First-principles data

K<sub>3</sub>NaAu<sub>2</sub>Sb<sub>2</sub> (space group Pm), Hg-for-Au substitution (Hg<sub>Au</sub>), site fraction 1/8 by DFT-r2SCAN (remark: doubtful) -> energy of substitution 0.91 eV
β1-Ni<sub>3</sub>Si, Zn-for-Ni substitution (Zn<sub>Ni</sub>), site fraction 1/24 by r2SCAN+rVV10 -> energy of substitution 0.41 eV
RbLiZnO<sub>2</sub> (space group I-4m2) by PBEsol+D3(BJ) -> theoretical direct gap E<sub>g</sub>,dir 2.229 eV
ZrFe<sub>3</sub>B<sub>2</sub> (space group P6/mmm) by DFT-PBEsol -> theoretical band gap E<sub>g</sub> 0.00 eV
Sc<sub>3</sub>ZnN(10-10) surface (space group R-3c), 7.1 Å slab by DFT-r2SCAN -> E<sub>vac</sub> − E<sub>F</sub> 3.13 eV
GaBi<sub>2</sub> (space group I4/mmm) by DFT-r2SCAN -> average DOS within approximately ±0.2 eV of the Fermi level 0.411 states/eV per atom, average v<sub>F</sub> 11.22 10⁵ m/s
Ga<sub>3</sub>Al<sub>3</sub>B<sub>2</sub>P<sub>8</sub> (space group R3m), Si-for-Ga substitution (Si<sub>Ga</sub>) (site 2 of 3), Si doping level: 16.7% by r2SCAN+D3(BJ) (remark: doubtful: the cell isn't fully relaxed) -> net spin magnetisation per cell 0.181 Bohr magnetons, max. atomic spin moment m<sub>s</sub> 0.034 Bohr magnetons
PdTe2 (space group P-3m1), Ga substituting for Pd, 1 in 9 by MS-PBEl -> average DOS within approximately ±0.4 eV of the Fermi level 0.462 states/eV per atom
CsK<sub>2</sub>OsO<sub>4</sub>(100) surface (space group I-4m2), 9.6 Å slab by DFT-HSE06 -> net magnetic moment μ 0.12 μ_B/atom
Ti<sub>2</sub>NbIn(110) surface (space group P4/mmm), 7.1 Å slab by MACE-MPA-0 (machine-learned potential) -> E<sub>surf</sub> 1.58 J/m²
Ti<sub>4</sub>SnN<sub>2</sub>O (space group P-6m2), neutral Ti vacancy (V<sub>Ti</sub>) (6-fold site), supercell size: 32 atoms, reference: pure elements by SevenNet-0 (machine-learned potential) -> energy of formation 1.71 eV
Zr3Nb4N7 (space group Cm), neutral N vacancy (site 7 of 7), 42-atom cell by DFT-HSE06 -> average DOS within approximately ±0.4 eV of the Fermi level 0.233 states/eV per atom
ScSiSe<sub>3</sub> (space group R-3), 2D form, 4L by HSE06+D3(BJ) -> theoretical band gap E<sub>g</sub> 2.06 eV
NiAuSn<sub>2</sub>(010) surface (space group Pmmn), 9.0 Å slab by DFT-PBEsol -> E<sub>vac</sub> − E<sub>F</sub> 4.53 eV
PdAuIn(11-20) surface (space group R-3m), 6.6 Å slab by MS-B86bl -> average DOS within approximately ±0.2 eV of the Fermi level 0.342 states/eV per atom
Hf<sub>2</sub>NiSi<sub>3</sub> (space group Fmmm), Ge-for-Si substitution (Ge<sub>Si</sub>) (site 1 of 2), site fraction 1/18 by DFT-r2SCAN -> energy of substitution 0.66 eV
Ti2SnN (space group R3m), (11-20) surface, 4.6 Å film by HSE12s (remark: doubtful: it includes the strain energy of another functional's geometry) -> E<sub>surf</sub> 1.56 J/m²
orthorhombic SrCuO<sub>2</sub>, La-for-Sr substitution (La<sub>Sr</sub>), site fraction 1/8 by DFT-r2SCAN (remark: doubtful) -> energy of substitution -1.50 eV
Au<sub>3</sub>TaSe<sub>4</sub> (space group P-43m), vanadium-for-Ta substitution, site fraction 1/4 by DFT-r2SCAN -> lattice constant a 6.061 Å, avg. dopant–NN distance (4 neighbors) 2.419 Å, relative change in volume per atom -0.846 %
Sr<sub>2</sub>IrAuC (space group P4/mmm), P-for-C substitution (P<sub>C</sub>), site fraction 1/6 by OFR2 (remark: doubtful: it includes the strain energy of another functional's geometry) -> energy of substitution -0.75 eV
SrYGa<sub>4</sub>(100) surface (space group I-4m2), 8.4 Å slab by DFT-HSE06 -> average DOS within approximately ±0.2 eV of the Fermi level 0.405 states/eV per atom
Ag<sub>3</sub>Cu<sub>3</sub>Al (space group R3m), In-for-Ag substitution (In<sub>Ag</sub>) (site 3 of 3), site fraction 1/12 by AM05 (remark: doubtful: it includes the strain energy of another functional's geometry) -> energy of substitution -0.21 eV
La<sub>2</sub>Pd<sub>3</sub>Pt<sub>9</sub>Sb<sub>2</sub> (space group I4/mmm) by PET-MAD-S 1.6 (machine-learned potential) -> formation energy -0.58 eV/atom
Ca3Au4Zn7 (space group P-1), neutral Zn-on-Au antisite (5-fold site), 28-atom cell, from the pure elements by r2SCAN+SOC (remark: doubtful: it includes the strain energy of another functional's geometry) -> energy of formation 1.03 eV